Hf₂Ta₂VC₅ (R3m) by PBEsol => lattice constant a 3.151 Å, lattice constant c 38.34 Å